{"formula": "hydroxylated α-Al₂O₃ (0001) facet with bridge-bonded OH at a surface concentration of 15.3/nm²", "case": "surface Al atom (bonded to 6 O; 1.2 Å below the surface's top heavy atom; one of 7 alike)", "xc": "HSE06 ΔSCF on r²SCAN+rVV10 geometries", "binding energy offset of the aluminum 2p3/2 photoemission peak from the substrate's own peak [eV]": 0.29}